Relaxed structures from a DFT study of these cases:
- a 2-atom In cluster on bare WC(0001), ending in W
- a single In adatom on bare WC(0001), ending in W
- a 3-atom In cluster on bare WC(0001), ending in W
- a 4-atom In cluster on bare WC(0001), ending in W

They can include metastable forms and reference structures, such as a clean host or a free molecule. Learned potentials proposed many of the starting structures, and made any amorphous part.

A slab (C36In3W48), relaxed in r2SCAN+rVV10 with the first 36 atoms held:
87
Lattice="10.0706 0 0 -5.0353 8.7213 0 0 0 27" pbc="T T F"
W 0 0 2
W 5.035 0 2
W 2.518 1.454 2
W 7.553 1.454 2
W 0 2.907 2
W 5.035 2.907 2
W -2.518 4.361 2
W 2.518 4.361 2
W 0 5.814 2
W 5.035 5.814 2
W -2.518 7.268 2
W 2.518 7.268 2
C 1.678 0 3.416
C 6.714 0 3.416
C -0.839 1.454 3.416
C 4.196 1.454 3.416
C 1.678 2.907 3.416
C 6.714 2.907 3.416
C -0.839 4.361 3.416
C 4.196 4.361 3.416
C -3.357 5.814 3.416
C 1.678 5.814 3.416
C -0.839 7.268 3.416
C 4.196 7.268 3.416
W 0 0 4.833
W 5.035 0 4.833
W 2.518 1.454 4.833
W 7.553 1.454 4.833
W 0 2.907 4.833
W 5.035 2.907 4.833
W -2.518 4.361 4.833
W 2.518 4.361 4.833
W 0 5.814 4.833
W 5.035 5.814 4.833
W -2.518 7.268 4.833
W 2.518 7.268 4.833
C 1.679 0 6.252
C 6.713 -0.001 6.256
C -0.84 1.454 6.253
C 4.196 1.452 6.255
C 1.68 2.908 6.256
C 6.713 2.907 6.254
C -0.839 4.361 6.254
C 4.194 4.36 6.255
C -3.357 5.814 6.253
C 1.68 5.814 6.255
C -0.838 7.269 6.254
C 4.196 7.268 6.252
W 2.518 1.455 7.67
W 7.551 1.452 7.668
W 0.002 2.908 7.668
W 5.034 2.906 7.668
W -2.518 4.362 7.666
W 2.519 4.362 7.672
W 0.002 5.815 7.668
W 5.036 5.814 7.663
W -2.518 7.267 7.663
W 2.517 7.268 7.67
W -5.034 8.72 7.664
W -0.001 8.72 7.672
C -0.837 1.451 9.091
C 4.192 1.456 9.112
C 1.687 2.915 9.113
C 6.699 2.918 9.102
C -0.842 4.379 9.102
C 4.206 4.361 9.099
C -3.358 5.816 9.101
C 1.678 5.819 9.112
C -0.844 7.26 9.099
C 4.199 7.267 9.098
C -3.357 8.718 9.098
C 1.668 8.718 9.113
W 2.509 1.446 10.462
W 7.562 1.461 10.455
W -0.01 2.903 10.455
W 5.027 2.913 10.461
W -2.522 4.369 10.457
W 2.55 4.378 10.49
W 0 5.824 10.461
W 5.042 5.815 10.45
W -2.521 7.263 10.45
W 2.529 7.271 10.462
W -5.029 8.71 10.453
W -0.031 8.703 10.49
In 6.19 0.648 12.944
In -1.237 2.143 12.913
In 1.374 3.692 12.944

A slab (C36In3W48, net moment 0.7 μB), relaxed in r2SCAN+rVV10 with the first 36 atoms held:
87
Lattice="10.0706 0 0 -5.0353 8.7213 0 0 0 27" pbc="T T F"
W 0 0 2
W 5.035 0 2
W 2.518 1.454 2
W 7.553 1.454 2
W 0 2.907 2
W 5.035 2.907 2
W -2.518 4.361 2
W 2.518 4.361 2
W 0 5.814 2
W 5.035 5.814 2
W -2.518 7.268 2
W 2.518 7.268 2
C 1.678 0 3.416
C 6.714 0 3.416
C -0.839 1.454 3.416
C 4.196 1.454 3.416
C 1.678 2.907 3.416
C 6.714 2.907 3.416
C -0.839 4.361 3.416
C 4.196 4.361 3.416
C -3.357 5.814 3.416
C 1.678 5.814 3.416
C -0.839 7.268 3.416
C 4.196 7.268 3.416
W 0 0 4.833
W 5.035 0 4.833
W 2.518 1.454 4.833
W 7.553 1.454 4.833
W 0 2.907 4.833
W 5.035 2.907 4.833
W -2.518 4.361 4.833
W 2.518 4.361 4.833
W 0 5.814 4.833
W 5.035 5.814 4.833
W -2.518 7.268 4.833
W 2.518 7.268 4.833
C 1.679 0 6.259
C 6.71 0 6.253
C 4.196 1.454 6.259
C 9.231 1.452 6.253
C 1.68 2.905 6.252
C 6.712 2.907 6.253
C -0.838 4.362 6.252
C 4.198 4.36 6.253
C -3.355 5.818 6.253
C 1.677 5.814 6.252
C -0.84 7.268 6.259
C 4.197 7.269 6.253
W 0.001 0 7.672
W 5.036 -0.001 7.676
W 2.517 1.455 7.676
W 7.552 1.454 7.663
W -0.002 2.906 7.661
W 5.035 2.906 7.673
W -2.517 4.36 7.664
W 2.519 4.362 7.661
W 0 5.814 7.672
W 5.036 5.816 7.664
W -2.518 7.268 7.677
W 2.518 7.267 7.663
C 1.678 0.004 9.121
C 4.194 1.456 9.12
C 9.22 1.459 9.097
C 1.672 2.919 9.087
C 6.72 2.912 9.1
C -0.843 4.349 9.094
C 4.198 4.373 9.098
C 1.691 5.811 9.094
C 6.711 5.805 9.092
C -0.836 7.262 9.122
C 4.189 7.265 9.099
C 1.689 8.719 9.091
W -0.008 2.902 10.448
W 2.525 4.366 10.449
W 2.522 7.261 10.45
W 10.031 0.005 10.47
W 2.49 1.5 10.48
W 7.55 1.456 10.453
W 5.049 2.94 10.47
W -2.513 4.355 10.45
W 0.031 5.761 10.479
W 5.034 5.817 10.453
W -2.526 7.238 10.477
W 0.034 8.714 10.476
In 4.238 1.363 12.878
In -0.722 7.035 12.887
In -3.355 8.636 12.876

A slab (C36In3W48), relaxed in RPBE with the first 36 atoms held:
87
Lattice="10.0706 0 0 -5.0353 8.7213 0 0 0 27" pbc="T T F"
W 0 0 2
W 5.035 0 2
W 2.518 1.454 2
W 7.553 1.454 2
W 0 2.907 2
W 5.035 2.907 2
W -2.518 4.361 2
W 2.518 4.361 2
W 0 5.814 2
W 5.035 5.814 2
W -2.518 7.268 2
W 2.518 7.268 2
C 1.678 0 3.416
C 6.714 0 3.416
C -0.839 1.454 3.416
C 4.196 1.454 3.416
C 1.678 2.907 3.416
C 6.714 2.907 3.416
C -0.839 4.361 3.416
C 4.196 4.361 3.416
C -3.357 5.814 3.416
C 1.678 5.814 3.416
C -0.839 7.268 3.416
C 4.196 7.268 3.416
W 0 0 4.833
W 5.035 0 4.833
W 2.518 1.454 4.833
W 7.553 1.454 4.833
W 0 2.907 4.833
W 5.035 2.907 4.833
W -2.518 4.361 4.833
W 2.518 4.361 4.833
W 0 5.814 4.833
W 5.035 5.814 4.833
W -2.518 7.268 4.833
W 2.518 7.268 4.833
C 1.678 0 6.271
C 6.714 0 6.275
C -0.84 1.455 6.273
C 4.195 1.453 6.273
C 1.679 2.907 6.275
C 6.713 2.907 6.273
C -0.839 4.361 6.273
C 4.195 4.36 6.273
C -3.357 5.813 6.271
C 1.679 5.815 6.273
C -0.838 7.268 6.273
C 4.196 7.268 6.271
W 0 0 7.701
W 5.034 -0.001 7.705
W 2.518 1.455 7.705
W 7.552 1.452 7.706
W 0.002 2.908 7.706
W 5.035 2.907 7.703
W -2.518 4.361 7.702
W 2.519 4.361 7.705
W 0.001 5.815 7.703
W 5.036 5.814 7.698
W -2.518 7.268 7.698
W 2.516 7.268 7.705
C -0.844 7.262 9.15
C 4.2 7.268 9.15
C -3.358 8.718 9.15
C -0.839 1.453 9.152
C 4.193 1.455 9.162
C 1.686 2.915 9.165
C 6.704 2.915 9.156
C -0.841 4.373 9.156
C 4.204 4.362 9.15
C -3.357 5.815 9.153
C 1.679 5.817 9.162
C 1.669 8.719 9.165
W 2.511 1.444 10.527
W 7.556 1.459 10.534
W -0.006 2.907 10.534
W 5.029 2.912 10.525
W -2.522 4.368 10.526
W -0.001 5.822 10.525
W 5.041 5.814 10.516
W -2.521 7.263 10.516
W 2.53 7.269 10.527
W -5.029 8.711 10.522
W 2.546 4.376 10.553
W -0.027 8.704 10.553
In 6.134 0.595 13.123
In -1.225 2.123 13.071
In 1.454 3.705 13.123

A slab (C36In3W48), relaxed in PBEsol with the first 36 atoms held:
87
Lattice="10.0706 0 0 -5.0353 8.7213 0 0 0 27" pbc="T T F"
W 0 0 2
W 5.035 0 2
W 2.518 1.454 2
W 7.553 1.454 2
W 0 2.907 2
W 5.035 2.907 2
W -2.518 4.361 2
W 2.518 4.361 2
W 0 5.814 2
W 5.035 5.814 2
W -2.518 7.268 2
W 2.518 7.268 2
C 1.678 0 3.416
C 6.714 0 3.416
C -0.839 1.454 3.416
C 4.196 1.454 3.416
C 1.678 2.907 3.416
C 6.714 2.907 3.416
C -0.839 4.361 3.416
C 4.196 4.361 3.416
C -3.357 5.814 3.416
C 1.678 5.814 3.416
C -0.839 7.268 3.416
C 4.196 7.268 3.416
W 0 0 4.833
W 5.035 0 4.833
W 2.518 1.454 4.833
W 7.553 1.454 4.833
W 0 2.907 4.833
W 5.035 2.907 4.833
W -2.518 4.361 4.833
W 2.518 4.361 4.833
W 0 5.814 4.833
W 5.035 5.814 4.833
W -2.518 7.268 4.833
W 2.518 7.268 4.833
C 1.679 0 6.246
C -0.84 1.454 6.248
C 4.195 1.452 6.249
C 6.713 2.907 6.249
C -0.839 4.362 6.249
C 4.194 4.36 6.249
C -3.356 5.813 6.247
C 1.68 5.814 6.249
C -0.838 7.269 6.249
C 4.196 7.267 6.246
C 6.712 -0.001 6.251
C 1.68 2.908 6.251
W 5.033 -0.001 7.663
W 2.518 1.455 7.663
W 7.551 1.453 7.66
W 0.002 2.909 7.66
W 5.034 2.906 7.661
W -2.518 4.362 7.659
W 2.519 4.362 7.663
W 0.001 5.815 7.661
W 5.036 5.814 7.655
W -2.518 7.267 7.655
W 2.516 7.268 7.663
W -5.034 8.72 7.657
C -0.838 1.451 9.079
C 4.193 1.455 9.1
C 1.687 2.915 9.1
C 6.701 2.917 9.09
C -0.842 4.377 9.09
C 4.205 4.361 9.087
C -3.357 5.815 9.089
C 1.678 5.818 9.1
C -0.844 7.26 9.087
C 4.199 7.266 9.085
C -3.357 8.718 9.085
C 1.667 8.718 9.1
W 2.509 1.445 10.444
W 7.561 1.461 10.438
W -0.011 2.905 10.438
W 5.03 2.912 10.443
W -2.522 4.368 10.439
W -0.001 5.821 10.443
W 5.042 5.815 10.431
W -2.522 7.263 10.431
W 2.53 7.271 10.444
W -5.03 8.711 10.435
W 2.548 4.377 10.467
W -0.03 8.703 10.467
In 6.201 0.632 12.913
In -1.224 2.12 12.883
In 1.387 3.668 12.913

A slab (C36In4W48), relaxed in r2SCAN+rVV10 with the first 36 atoms held:
88
Lattice="10.0706 0 0 -5.0353 8.7213 0 0 0 27" pbc="T T F"
W 0 0 2
W 5.035 0 2
W 2.518 1.454 2
W 7.553 1.454 2
W 0 2.907 2
W 5.035 2.907 2
W -2.518 4.361 2
W 2.518 4.361 2
W 0 5.814 2
W 5.035 5.814 2
W -2.518 7.268 2
W 2.518 7.268 2
C 1.678 0 3.416
C 6.714 0 3.416
C -0.839 1.454 3.416
C 4.196 1.454 3.416
C 1.678 2.907 3.416
C 6.714 2.907 3.416
C -0.839 4.361 3.416
C 4.196 4.361 3.416
C -3.357 5.814 3.416
C 1.678 5.814 3.416
C -0.839 7.268 3.416
C 4.196 7.268 3.416
W 0 0 4.833
W 5.035 0 4.833
W 2.518 1.454 4.833
W 7.553 1.454 4.833
W 0 2.907 4.833
W 5.035 2.907 4.833
W -2.518 4.361 4.833
W 2.518 4.361 4.833
W 0 5.814 4.833
W 5.035 5.814 4.833
W -2.518 7.268 4.833
W 2.518 7.268 4.833
C 1.679 0 6.255
C -0.837 1.455 6.254
C 4.195 1.453 6.252
C 1.678 2.908 6.258
C 6.714 2.908 6.252
C -0.838 4.361 6.258
C 4.192 4.361 6.253
C -3.357 5.814 6.253
C 1.678 5.815 6.259
C -0.84 7.265 6.255
C 4.195 7.269 6.252
C 1.68 8.72 6.252
W 5.037 0 7.663
W 2.517 1.452 7.671
W 7.554 1.454 7.661
W 0 2.908 7.676
W 5.036 2.906 7.661
W -2.516 4.359 7.669
W 2.518 4.363 7.675
W 0 5.817 7.677
W 5.034 5.815 7.662
W -2.521 7.266 7.669
W 2.518 7.268 7.67
W -5.033 8.72 7.665
C 6.715 0.012 9.096
C 4.215 1.449 9.09
C 9.229 1.444 9.092
C 1.676 2.911 9.114
C 6.708 2.901 9.095
C -0.839 4.363 9.125
C 4.208 4.363 9.092
C 1.676 5.818 9.124
C 6.699 5.802 9.09
C -0.846 7.284 9.098
C 4.2 7.27 9.099
C -3.351 8.711 9.113
W 5.044 2.906 10.448
W 5.045 0.009 10.45
W 2.552 1.447 10.463
W 7.552 1.457 10.452
W -0.011 2.87 10.481
W 2.556 4.346 10.479
W 7.516 4.353 10.457
W 5.034 5.815 10.456
W -0.013 5.862 10.48
W -2.534 7.222 10.483
W 2.533 7.306 10.466
W 5.026 8.713 10.452
In 1.937 2.75 12.904
In -0.752 4.296 12.879
In 1.764 5.767 12.877
In -2.588 8.526 12.94

A slab (C36In4W48), relaxed in r2SCAN+rVV10 with the first 36 atoms held:
88
Lattice="10.0706 0 0 -5.0353 8.7213 0 0 0 27" pbc="T T F"
W 0 0 2
W 5.035 0 2
W 2.518 1.454 2
W 7.553 1.454 2
W 0 2.907 2
W 5.035 2.907 2
W -2.518 4.361 2
W 2.518 4.361 2
W 0 5.814 2
W 5.035 5.814 2
W -2.518 7.268 2
W 2.518 7.268 2
C 1.678 0 3.416
C 6.714 0 3.416
C -0.839 1.454 3.416
C 4.196 1.454 3.416
C 1.678 2.907 3.416
C 6.714 2.907 3.416
C -0.839 4.361 3.416
C 4.196 4.361 3.416
C -3.357 5.814 3.416
C 1.678 5.814 3.416
C -0.839 7.268 3.416
C 4.196 7.268 3.416
W 0 0 4.833
W 5.035 0 4.833
W 2.518 1.454 4.833
W 7.553 1.454 4.833
W 0 2.907 4.833
W 5.035 2.907 4.833
W -2.518 4.361 4.833
W 2.518 4.361 4.833
W 0 5.814 4.833
W 5.035 5.814 4.833
W -2.518 7.268 4.833
W 2.518 7.268 4.833
C 1.679 0 6.256
C 6.712 0 6.255
C -0.84 1.454 6.256
C 4.197 1.454 6.258
C 1.68 2.909 6.256
C 6.712 2.906 6.255
C -0.837 4.361 6.255
C 4.197 4.359 6.256
C -3.357 5.814 6.252
C 1.678 5.814 6.259
C -0.838 7.266 6.256
C 4.196 7.268 6.256
W 0 0 7.667
W 5.034 0.001 7.671
W 2.519 1.455 7.668
W 7.551 1.454 7.666
W 0.001 2.909 7.667
W 5.036 2.907 7.671
W -2.517 4.36 7.661
W 2.517 4.362 7.673
W 0 5.813 7.671
W 5.036 5.812 7.666
W -2.517 7.266 7.665
W 2.516 7.267 7.669
C 6.7 0.01 9.108
C -0.85 1.471 9.108
C 4.2 1.461 9.117
C 1.676 2.926 9.108
C 6.721 2.909 9.096
C -0.844 4.355 9.098
C 4.196 4.362 9.112
C -3.356 5.811 9.098
C 1.669 5.813 9.119
C -0.842 7.268 9.107
C 4.2 7.263 9.096
C -3.355 8.715 9.095
W -2.515 4.356 10.445
W -0.006 0.01 10.46
W 2.5 1.443 10.454
W 7.542 1.465 10.459
W -0.003 2.921 10.461
W 5.067 2.921 10.493
W 2.526 4.369 10.47
W -0.031 5.8 10.491
W 5.046 5.809 10.456
W -2.516 7.257 10.454
W 2.537 7.275 10.455
W -0.014 8.717 10.466
In 1.305 0.723 12.921
In 3.744 7.975 12.922
In 3.949 2.195 12.958
In 1.07 6.554 12.962

A slab (C36In4W48, net moment 0.9 μB), relaxed in r2SCAN+rVV10 with the first 36 atoms held:
88
Lattice="10.0706 0 0 -5.0353 8.7213 0 0 0 27" pbc="T T F"
W 0 0 2
W 5.035 0 2
W 2.518 1.454 2
W 7.553 1.454 2
W 0 2.907 2
W 5.035 2.907 2
W -2.518 4.361 2
W 2.518 4.361 2
W 0 5.814 2
W 5.035 5.814 2
W -2.518 7.268 2
W 2.518 7.268 2
C 1.678 0 3.416
C 6.714 0 3.416
C -0.839 1.454 3.416
C 4.196 1.454 3.416
C 1.678 2.907 3.416
C 6.714 2.907 3.416
C -0.839 4.361 3.416
C 4.196 4.361 3.416
C -3.357 5.814 3.416
C 1.678 5.814 3.416
C -0.839 7.268 3.416
C 4.196 7.268 3.416
W 0 0 4.833
W 5.035 0 4.833
W 2.518 1.454 4.833
W 7.553 1.454 4.833
W 0 2.907 4.833
W 5.035 2.907 4.833
W -2.518 4.361 4.833
W 2.518 4.361 4.833
W 0 5.814 4.833
W 5.035 5.814 4.833
W -2.518 7.268 4.833
W 2.518 7.268 4.833
C -0.838 1.45 6.253
C 4.195 1.453 6.252
C 1.68 2.907 6.252
C 6.716 2.908 6.253
C -0.84 4.361 6.253
C 4.197 4.364 6.253
C -3.357 5.816 6.26
C 1.678 5.816 6.254
C -0.844 7.268 6.256
C 4.196 7.268 6.259
C -3.357 8.72 6.26
C 1.678 8.72 6.254
W -0.001 0 7.676
W 2.519 1.454 7.67
W 7.552 1.451 7.663
W 0.002 2.908 7.661
W 5.038 2.906 7.661
W -2.516 4.361 7.67
W 2.516 4.363 7.662
W -0.001 5.816 7.665
W 5.035 5.814 7.676
W -2.518 7.268 7.682
W 2.517 7.268 7.671
W -0.001 8.72 7.665
C 1.678 0.007 9.124
C 6.703 0.001 9.1
C -0.843 1.468 9.092
C 4.212 1.457 9.089
C 1.677 2.924 9.093
C 6.713 2.891 9.094
C 4.191 4.346 9.09
C -0.824 4.358 9.091
C 1.667 5.814 9.1
C 6.712 5.808 9.125
C -0.839 7.269 9.108
C 4.193 7.267 9.119
W 0.008 2.918 10.449
W 5.044 2.897 10.448
W -0.014 0.049 10.476
W 5.035 0.009 10.456
W 7.55 1.444 10.456
W 2.552 1.505 10.459
W -2.485 4.313 10.457
W 2.513 4.37 10.454
W -0.002 5.807 10.457
W 5.016 5.762 10.478
W -2.507 7.271 10.5
W 2.489 7.268 10.462
In 4.372 7.28 12.843
In 1.85 0.269 12.872
In -3.2 5.6 12.866
In -3.685 7.3 15.356

A slab (C36In4W48), relaxed in RPBE with the first 36 atoms held:
88
Lattice="10.0706 0 0 -5.0353 8.7213 0 0 0 27" pbc="T T F"
W 0 0 2
W 5.035 0 2
W 2.518 1.454 2
W 7.553 1.454 2
W 0 2.907 2
W 5.035 2.907 2
W -2.518 4.361 2
W 2.518 4.361 2
W 0 5.814 2
W 5.035 5.814 2
W -2.518 7.268 2
W 2.518 7.268 2
C 1.678 0 3.416
C 6.714 0 3.416
C -0.839 1.454 3.416
C 4.196 1.454 3.416
C 1.678 2.907 3.416
C 6.714 2.907 3.416
C -0.839 4.361 3.416
C 4.196 4.361 3.416
C -3.357 5.814 3.416
C 1.678 5.814 3.416
C -0.839 7.268 3.416
C 4.196 7.268 3.416
W 0 0 4.833
W 5.035 0 4.833
W 2.518 1.454 4.833
W 7.553 1.454 4.833
W 0 2.907 4.833
W 5.035 2.907 4.833
W -2.518 4.361 4.833
W 2.518 4.361 4.833
W 0 5.814 4.833
W 5.035 5.814 4.833
W -2.518 7.268 4.833
W 2.518 7.268 4.833
C 1.678 0 6.275
C 6.712 -0.001 6.274
C -0.839 1.454 6.275
C 4.196 1.453 6.276
C 1.68 2.908 6.275
C 6.713 2.906 6.273
C -0.837 4.361 6.273
C 4.197 4.359 6.274
C -3.357 5.814 6.271
C 1.679 5.814 6.276
C -0.839 7.267 6.274
C 4.196 7.268 6.275
W 0 0 7.705
W 5.034 0.001 7.706
W 2.519 1.455 7.705
W 7.552 1.453 7.701
W 0.001 2.908 7.702
W 5.036 2.906 7.704
W -2.517 4.36 7.695
W 2.517 4.362 7.706
W 0 5.814 7.704
W 5.035 5.814 7.702
W -2.518 7.267 7.701
W 2.516 7.267 7.706
C 6.722 2.909 9.147
C -0.844 4.355 9.149
C 6.703 0.007 9.161
C -0.846 1.467 9.162
C 4.2 1.46 9.168
C 1.677 2.92 9.161
C 4.197 4.362 9.16
C -3.357 5.813 9.151
C 1.67 5.814 9.169
C -0.842 7.268 9.159
C 4.198 7.264 9.155
C -3.355 8.719 9.155
W -0.005 0.009 10.537
W 2.508 1.45 10.532
W 7.542 1.463 10.527
W -0.002 2.921 10.529
W 5.065 2.92 10.548
W -2.515 4.357 10.509
W 2.524 4.365 10.534
W -0.027 5.798 10.548
W 5.044 5.806 10.525
W -2.516 7.256 10.523
W 2.526 7.273 10.532
W -0.007 8.718 10.533
In 1.327 0.745 13.073
In 4.046 2.276 13.146
In 3.726 7.956 13.078
In 1.007 6.446 13.15

A slab (C36In4W48), relaxed in PBEsol with the first 36 atoms held:
88
Lattice="10.0706 0 0 -5.0353 8.7213 0 0 0 27" pbc="T T F"
W 0 0 2
W 5.035 0 2
W 2.518 1.454 2
W 7.553 1.454 2
W 0 2.907 2
W 5.035 2.907 2
W -2.518 4.361 2
W 2.518 4.361 2
W 0 5.814 2
W 5.035 5.814 2
W -2.518 7.268 2
W 2.518 7.268 2
C 1.678 0 3.416
C 6.714 0 3.416
C -0.839 1.454 3.416
C 4.196 1.454 3.416
C 1.678 2.907 3.416
C 6.714 2.907 3.416
C -0.839 4.361 3.416
C 4.196 4.361 3.416
C -3.357 5.814 3.416
C 1.678 5.814 3.416
C -0.839 7.268 3.416
C 4.196 7.268 3.416
W 0 0 4.833
W 5.035 0 4.833
W 2.518 1.454 4.833
W 7.553 1.454 4.833
W 0 2.907 4.833
W 5.035 2.907 4.833
W -2.518 4.361 4.833
W 2.518 4.361 4.833
W 0 5.814 4.833
W 5.035 5.814 4.833
W -2.518 7.268 4.833
W 2.518 7.268 4.833
C 1.679 0 6.249
C 6.712 0 6.249
C -0.84 1.454 6.249
C 1.68 2.909 6.249
C 6.712 2.906 6.248
C -0.837 4.361 6.248
C 4.197 4.359 6.25
C -3.357 5.814 6.245
C -0.838 7.266 6.249
C 4.196 7.268 6.249
C 4.196 1.454 6.252
C 1.679 5.814 6.251
W 0 0 7.658
W 5.034 0.001 7.663
W 2.519 1.455 7.66
W 7.551 1.454 7.657
W 0.001 2.91 7.658
W 5.036 2.907 7.662
W -2.517 4.36 7.653
W 2.517 4.363 7.664
W 0 5.813 7.661
W 5.036 5.812 7.658
W -2.517 7.266 7.657
W 2.516 7.267 7.66
C 6.7 0.01 9.093
C -0.849 1.471 9.093
C 4.199 1.461 9.104
C 1.676 2.926 9.093
C 6.721 2.909 9.084
C -0.844 4.355 9.085
C 4.196 4.361 9.097
C -3.355 5.811 9.085
C 1.67 5.814 9.105
C -0.841 7.268 9.092
C 4.201 7.263 9.082
C -3.355 8.714 9.082
W -0.008 0.013 10.442
W 2.496 1.447 10.435
W 7.544 1.461 10.44
W -0.001 2.918 10.441
W -2.515 4.357 10.425
W 5.045 5.808 10.436
W -2.514 7.256 10.436
W 2.535 7.279 10.435
W -0.011 8.716 10.449
W 5.065 2.922 10.471
W 2.526 4.367 10.452
W -0.031 5.8 10.468
In 1.33 0.674 12.887
In 3.965 2.144 12.916
In 1.097 6.53 12.917
In 3.774 7.928 12.888

A slab (C36In4W48), relaxed in RPBE with the first 36 atoms held:
88
Lattice="10.0706 0 0 -5.0353 8.7213 0 0 0 27" pbc="T T F"
W 0 0 2
W 5.035 0 2
W 2.518 1.454 2
W 7.553 1.454 2
W 0 2.907 2
W 5.035 2.907 2
W -2.518 4.361 2
W 2.518 4.361 2
W 0 5.814 2
W 5.035 5.814 2
W -2.518 7.268 2
W 2.518 7.268 2
C 1.678 0 3.416
C 6.714 0 3.416
C -0.839 1.454 3.416
C 4.196 1.454 3.416
C 1.678 2.907 3.416
C 6.714 2.907 3.416
C -0.839 4.361 3.416
C 4.196 4.361 3.416
C -3.357 5.814 3.416
C 1.678 5.814 3.416
C -0.839 7.268 3.416
C 4.196 7.268 3.416
W 0 0 4.833
W 5.035 0 4.833
W 2.518 1.454 4.833
W 7.553 1.454 4.833
W 0 2.907 4.833
W 5.035 2.907 4.833
W -2.518 4.361 4.833
W 2.518 4.361 4.833
W 0 5.814 4.833
W 5.035 5.814 4.833
W -2.518 7.268 4.833
W 2.518 7.268 4.833
C -0.838 1.451 6.272
C 4.195 1.454 6.272
C 1.68 2.907 6.272
C 6.715 2.907 6.272
C -0.84 4.361 6.272
C 4.197 4.363 6.272
C -3.357 5.816 6.278
C 1.678 5.816 6.273
C -0.843 7.268 6.275
C 4.196 7.268 6.277
C -3.357 8.72 6.278
C 1.678 8.72 6.273
W 0 0 7.711
W 5.034 -0.001 7.701
W 2.519 1.454 7.705
W 7.552 1.451 7.698
W 0.001 2.908 7.697
W 5.037 2.906 7.697
W -2.517 4.361 7.705
W 2.517 4.363 7.698
W -0.001 5.815 7.701
W 5.035 5.814 7.711
W -2.518 7.268 7.714
W 2.517 7.268 7.707
C -0.841 1.463 9.147
C 4.207 1.457 9.146
C 1.677 2.923 9.146
C 6.713 2.892 9.146
C -0.828 4.358 9.147
C 4.194 4.351 9.146
C 1.678 0.005 9.172
C 6.704 0.001 9.153
C 1.669 5.814 9.153
C 6.713 5.809 9.172
C -0.838 7.268 9.16
C 4.197 7.268 9.171
W -0.009 0.038 10.546
W 5.034 0.005 10.524
W 7.551 1.447 10.521
W 2.541 1.499 10.53
W 0.007 2.914 10.517
W 5.043 2.901 10.516
W 7.576 4.317 10.529
W 2.516 4.368 10.52
W -0.002 5.81 10.525
W 5.024 5.775 10.546
W 2.494 7.268 10.532
W -2.511 7.269 10.559
In 1.927 0.266 13.041
In -3.116 5.568 13.039
In 4.282 7.271 13.015
In -3.88 7.28 15.648

A slab (C36In4W48), relaxed in PBEsol with the first 36 atoms held:
88
Lattice="10.0706 0 0 -5.0353 8.7213 0 0 0 27" pbc="T T F"
W 0 0 2
W 5.035 0 2
W 2.518 1.454 2
W 7.553 1.454 2
W 0 2.907 2
W 5.035 2.907 2
W -2.518 4.361 2
W 2.518 4.361 2
W 0 5.814 2
W 5.035 5.814 2
W -2.518 7.268 2
W 2.518 7.268 2
C 1.678 0 3.416
C 6.714 0 3.416
C -0.839 1.454 3.416
C 4.196 1.454 3.416
C 1.678 2.907 3.416
C 6.714 2.907 3.416
C -0.839 4.361 3.416
C 4.196 4.361 3.416
C -3.357 5.814 3.416
C 1.678 5.814 3.416
C -0.839 7.268 3.416
C 4.196 7.268 3.416
W 0 0 4.833
W 5.035 0 4.833
W 2.518 1.454 4.833
W 7.553 1.454 4.833
W 0 2.907 4.833
W 5.035 2.907 4.833
W -2.518 4.361 4.833
W 2.518 4.361 4.833
W 0 5.814 4.833
W 5.035 5.814 4.833
W -2.518 7.268 4.833
W 2.518 7.268 4.833
C -0.838 1.451 6.248
C 4.195 1.454 6.247
C 1.68 2.907 6.247
C 6.715 2.907 6.247
C -0.84 4.361 6.247
C 4.197 4.364 6.248
C 1.678 5.816 6.248
C -0.844 7.268 6.249
C 1.678 8.72 6.248
C -3.357 5.816 6.253
C 4.196 7.268 6.253
C -3.356 8.72 6.253
W -0.001 0.001 7.667
W 5.034 0 7.657
W 2.519 1.454 7.662
W 7.552 1.452 7.655
W 0.002 2.908 7.654
W 5.037 2.906 7.654
W -2.516 4.36 7.662
W 2.516 4.363 7.655
W -0.001 5.815 7.657
W 5.035 5.814 7.667
W -2.518 7.268 7.671
W 2.517 7.268 7.663
C 1.679 0.007 9.108
C 6.703 0.003 9.086
C -0.843 1.467 9.08
C 4.21 1.458 9.079
C 1.677 2.923 9.081
C 6.713 2.892 9.081
C 4.191 4.347 9.08
C -0.826 4.357 9.079
C 1.668 5.812 9.086
C 6.713 5.808 9.108
C -0.836 7.268 9.093
C 4.194 7.268 9.103
W 5.035 0.008 10.436
W 7.55 1.445 10.436
W 2.548 1.501 10.441
W 0.008 2.916 10.431
W 5.044 2.899 10.43
W -2.488 4.314 10.441
W 2.514 4.369 10.435
W -0.001 5.807 10.437
W 2.487 7.268 10.442
W -0.014 0.043 10.456
W 5.019 5.77 10.456
W -2.505 7.269 10.472
In 1.823 0.213 12.83
In -3.22 5.623 12.827
In 4.277 7.271 12.812
In -3.846 7.281 15.312
